Computed values

[r²SCAN molecular dynamics] pristine copper (111) surface, recoil ejection of Cu from the surface, one recoil event of 5.187 eV, momentum normal to the surface and toward the vacuum, outermost Cu held to the surface by 9 Cu–Cu bonds, 0.66 nm² cell at 0 K (remark: may be off, as the trajectory didn't conserve energy well): restoring force on Cu at 132.1 fs = 0.66 eV/Å, restoring force on Cu at 167.97 fs = 0.29 eV/Å